With r2SCAN+rVV10, we obtain for Cs4S2SeTe3 (-211) (P1) a surface energy σ of 0.3 J m-2.